Calculated properties

We ran rev-vdW-DF2 on an antiparallel bilayer of CdI2-type ZnCl2 on PtS2 in AbC CbA stacking (sites lettered from the bottom, anions in capitals, strained to a common lattice) (remark: not checked against measurements) and found that its energy relative to AbC AcB stacking is 56.99 meV per unit cell, its interlayer spacing between the facing atomic planes is 3.638 Å and its electrostatic potential step (vacuum above minus below) is 82.8 mV. We ran r2SCAN+rVV10 on an antiparallel bilayer of MgBr2 on SnSe2 with its upper layer shifted 1/6 of the cell's long diagonal from AbC CbA stacking (sites lettered from the bottom, anions in capitals, strained to a common lattice, AbC AcB is at 1/3) (remark: not checked against measurements) and found that its energy relative to AbC AcB stacking is 36.93 meV per unit cell, its interlayer spacing between the facing atomic planes is 3.646 Å and its electrostatic potential step (vacuum above minus below) is 69.0 mV. When the SnSSe/SnSe2 heterobilayer, SnSSe top layer (S-Sn-Se from below) offset by 7/12 of the cell's long diagonal from AbC CbA stacking (sites lettered from the bottom, anions in capitals, strained to a common lattice, AbC AcB is at 1/3) is calculated with r2SCAN+rVV10 (remark: not checked against measurements), the energy relative to AbC AcB stacking is 9.59 meV per unit cell, the interlayer spacing between the facing atomic planes is 3.133 Å and the electrostatic potential step (vacuum above minus below) is 225.4 mV. When a MgCl2 layer stacked antiparallel on HfS2 in the stacking midway between AbC AcB and AbC BaC (sites lettered from the bottom, anions in capitals, strained to a common lattice) is calculated with r2SCAN+rVV10 (remark: not checked against measurements), the energy relative to AbC AcB stacking is 13.78 meV per unit cell, the interlayer spacing between the facing atomic planes is 3.218 Å and the electrostatic potential step (vacuum above minus below) is 77.8 mV. When an antiparallel bilayer of MgBr2 on ZrSe2 midway between AbC AcB and AbC BaC stacking (sites lettered from the bottom, anions in capitals, strained to a common lattice) is calculated with HSE06-D3(BJ) on r2SCAN+rVV10 geometries (remark: not checked against measurements; sensitive to the layer spacing, which this method didn't relax), the energy relative to AbC AcB stacking is 22.19 meV per unit cell. We ran HSE06-D3(BJ) on r2SCAN+rVV10 geometries on AbC CbA-stacked bilayer CdCl2 with antiparallel layer orientation (sites lettered from the bottom, anions in capitals) (remark: not checked against measurements; sensitive to the layer spacing, which this method didn't relax) and found that its energy relative to AbC AcB stacking is 68.00 meV per unit cell. We ran rev-vdW-DF2 on antiparallel (AP) bilayer MgI2 at 50% of the sliding displacement from AbC/AcB to AbC/BaC (sites lettered from the bottom, anions in capitals) (remark: not checked against measurements; sensitive to the choice of valence shells) and found that its energy relative to AbC AcB stacking is 14.99 meV per unit cell and its interlayer spacing between the facing atomic planes is 3.633 Å. When an antiparallel bilayer of MgCl2 on PtSe2 with its upper layer shifted 5/12 of the cell's long diagonal from AbC CbA stacking (sites lettered from the bottom, anions in capitals, strained to a common lattice, AbC AcB is at 1/3) is calculated with r2SCAN+rVV10 (remark: not checked against measurements), the energy relative to AbC AcB stacking is 6.36 meV per unit cell, the interlayer spacing between the facing atomic planes is 3.275 Å and the electrostatic potential step (vacuum above minus below) is 161.1 mV. We ran optB86b-vdW on an antiparallel bilayer of CdI2-type PbCl2 in AbC CbA stacking (sites lettered from the bottom, anions in capitals) (remark: not checked against measurements) and found that its energy relative to AbC AcB stacking is 99.41 meV per unit cell and its interlayer spacing between the facing atomic planes is 3.623 Å. We ran rev-vdW-DF2 on an antiparallel bilayer of GeI2 in AbC CbA stacking (sites lettered from the bottom, anions in capitals) (remark: not checked against measurements; sensitive to the choice of valence shells) and found that its energy relative to AbC AcB stacking is 75.50 meV per unit cell and its interlayer spacing between the facing atomic planes is 4.065 Å. We ran HSE06-D3(BJ) on r2SCAN+rVV10 geometries on a bilayer of SnSSe (S-Sn-Se from the bottom) in AbC BaC stacking (sites lettered from the bottom, anions in capitals) (remark: not checked against measurements; sensitive to the layer spacing, which this method didn't relax) and found that its energy relative to AbC AcB stacking is -8.43 meV per unit cell. We ran optB86b-vdW on monolayer ZrSSe on monolayer ZrS2, S-Zr-Se from the bottom, in the stacking halfway between AbC AcB and AbC BaC (sites lettered from the bottom, anions in capitals, strained to a common lattice) (remark: not checked against measurements; sensitive to the choice of valence shells) and found that its energy relative to AbC AcB stacking is 11.24 meV per unit cell and its interlayer spacing between the facing atomic planes is 3.077 Å. When monolayer ZrSSe on monolayer ZrSe2, S-Zr-Se from the bottom, in the stacking halfway between AbC AcB and AbC BaC (sites lettered from the bottom, anions in capitals, strained to a common lattice) is calculated with rev-vdW-DF2 (remark: not checked against measurements; sensitive to the choice of valence shells), the energy relative to AbC AcB stacking is 11.94 meV per unit cell and the interlayer spacing between the facing atomic planes is 3.112 Å. When a bilayer of BiTeBr (Te-Bi-Br from the bottom) with its upper layer shifted 5/12 of the cell's long diagonal from AbC CbA stacking (sites lettered from the bottom, anions in capitals, AbC AcB is at 1/3) is calculated with r2SCAN+rVV10 (remark: not checked against measurements), the energy relative to AbC AcB stacking is 10.09 meV per unit cell, the interlayer spacing between the facing atomic planes is 3.265 Å and the electrostatic potential step (vacuum above minus below) is -1582.7 mV. When the HfSSe/SnS2 heterobilayer, HfSSe top layer (S-Hf-Se from below) offset by 7/12 of the cell's long diagonal from AbC CbA stacking (sites lettered from the bottom, anions in capitals, strained to a common lattice, AbC AcB is at 1/3) is calculated with r2SCAN+rVV10 (remark: not checked against measurements), the energy relative to AbC AcB stacking is -1.08 meV per unit cell, the interlayer spacing between the facing atomic planes is 3.112 Å and the electrostatic potential step (vacuum above minus below) is -41.4 mV. When a bilayer of ZrSSe (S-Zr-Se from the bottom) in AbC CbA stacking (sites lettered from the bottom, anions in capitals) is calculated with rev-vdW-DF2 (remark: not checked against measurements; sensitive to the choice of valence shells), the energy relative to AbC AcB stacking is 61.18 meV per unit cell and the interlayer spacing between the facing atomic planes is 3.517 Å. When an antiparallel bilayer of CdI2-type ZnBr2 midway between AbC AcB and AbC BaC stacking (sites lettered from the bottom, anions in capitals) is calculated with rev-vdW-DF2 (remark: not checked against measurements; sensitive to the choice of valence shells), the energy relative to AbC AcB stacking is 11.23 meV per unit cell and the interlayer spacing between the facing atomic planes is 3.359 Å.